Simulation summary

Compound & Space group & Theory & E_f [eV/atom] \\
\hline
GdLiS2 & #141 & r²SCAN & -2.07 \\
NaBaGdWO6 & F-43m & r²SCAN & -2.88 \\
B2BeCr2 & #71 & r²SCAN & -0.32 \\
Nb3VS6 & P6322 & r2SCAN+rVV10 & -1.43 \\
Rb2Mn5Te6 & Cm & GGA-PBE & -0.43 \\
Br6TaV & #162 & r2SCAN+rVV10 & -1.11 \\
CoCs2O3 & #12 & r2SCAN+rVV10 & -1.50 \\
AgScTe2 & P3m1 & r2SCAN+rVV10 & -0.88 \\
Li2CuGaP2 & I-42d & r²SCAN & -0.56 \\
Co2IrPd2 & #194 & r²SCAN & 0.01 \\
gersdorffite (AsNiS) & #198 & r²SCAN & -0.38 \\
BiKNi3S2 & #166 & r²SCAN & -0.34 \\
Bi2HgO6 & P-31m & r²SCAN & -0.71 \\
F3LiOTi & #33 & r²SCAN & -3.45 \\
BeIrMnSi & #216 & r²SCAN & -0.26 \\
CoIrMnZr & #216 & r²SCAN & -0.54 \\
O4ThTi & #13 & r²SCAN & -3.75 \\
MnReRu & #38 & r²SCAN & 0.01 \\
C4Li3Nb2Sc3 & #164 & GGA-PBEsol & -0.48 \\
BeO12P4Sr & #5 & HSE & -2.48 \\
double perovskite FeMn2O6Re & - & r2SCAN+U & -1.83 \\
CaGeF6 & Pna21 & r²SCAN & -3.28 \\
Be2F6Mg & #5 & HSE & -3.45 \\
Be2CoNi & #123 & r²SCAN & -0.35 \\